Calculated properties

DFT (r2SCAN) gives an O atom (bonded to 2 In and 2 Zn; 2.83 Å from the defect) at an O vacancy holding one H (charge +1; as H on metal; the missing O was bonded to 3 In; nearest metals In at 2.1 Å, In at 2.2 Å, In at 2.6 Å, Zn at 3.3 Å and Zn at 3.5 Å) in amorphous In-Ga-Zn oxide (In:Ga:Zn = 3:1:2) (remark: such values missed their lab check; a learned potential made the glass) a ¹⁷O quadrupolar coupling constant C_Q of -2.57 MHz and a ηQ of 0.70.

hybrid DFT (HSE06) gives Al on Zn's site next to a vacancy of O in InGaZnO4 in P2/m (with its cations ordered, on the O site with 2 Ga + 2 Zn neighbours at a mean 2.03 Å, net spin 1 μB at charge +2 and 0 μB at charge +1, in a metastable form at charge +2) (remark: one charge is never the lowest (negative U); the pair isn't bound at some charges; such values missed their lab check) a relaxation energy in charge state +2, from the equilibrium geometry of charge state +1 of 1.28 eV, a Huang–Rhys factor for lattice relaxation after the charge-state change +1 → +2, evaluated in charge state +2 of 60, an effective phonon energy ħΩ in charge state +2, along the +2/+1 configuration coordinate of 18 meV, a relaxation energy in charge state +1, from the equilibrium geometry of charge state +2 of 1.16 eV, a Huang–Rhys factor for lattice relaxation after the charge-state change +2 → +1, evaluated in charge state +1 of 49 and an effective phonon energy ħΩ in charge state +1, along the +2/+1 configuration coordinate of 20 meV.

DFT (r2SCAN) gives C_{O}–V_{O} in cubic indium oxide (charge 0, atom: In with 4 O at 2.09 to 2.31 Å and 1 C at 2.12 Å, 2.1 Å from the defect) a net Bader charge on In in the ground state of 1.52 e and a change in In Bader charge relative to the perfect crystal of -0.41 e.

RPBE//rev-vdW-DF2 predicts that the reaction Ru(dmbd)(CO)3* → Ru(dmbd)(CO)2* + CO* on Ru(0001) precovered with 0.6 dmbd per nm² (1.59 nm² cell, dmbd: 2,3-dimethylbutadiene) has an Ea,app (from the gas-phase reactant) of -0.80 eV and a difference in gas-referenced transition-state energy between the covered and clean surfaces (covered − clean) of 0.15 eV.